full-Heusler AlFeCo2 by r2SCAN, from the optical spectrum → Drude plasma energy ħω_p 5.73 eV
Ir2Rh7 (space group P-3m1, #164) by r2SCAN, from the optical spectrum → Drude plasma energy ħω_p 9.27 eV
ZrTiTe4 (space group P2/m) by r2SCAN+rVV10, from the optical spectrum → Drude plasma energy ħω_p 2.28 eV
AlMn3Nb2 (space group P63/mmc, #194) by r2SCAN+rVV10, from the optical spectrum → Drude plasma energy ħω_p 1.79 eV